an interstitial N2 in amorphous InGaZnO_x (In:Ga:Zn = 1:4:1) (at a site next to a void, relaxing in charge state 0 to molecular N2 with one N not bonded to any metal and the other bonded to In at 2.48 Å, Fermi level at the CBM, relative to N2 gas) was studied in hybrid DFT (HSE06) (remark: a learned potential made the glass; not checked against measurements; without dispersion; one site in one model), where its formation energy (charge 0) equals 1.74 eV.
F on O's site in amorphous In-Ga-Zn oxide (In:Ga:Zn = 4:1:1) (at an O site originally bonded to In at 2.05 Å, In at 2.18 Å, In at 2.26 Å, In at 2.46 Å, Fermi level at the conduction band minimum, against ½F2 and ½O2) was studied in DFT (r2SCAN) (remark: a learned potential made the glass; not checked against measurements; one site in one model), where its formation energy (charge +1) equals -1.81 eV.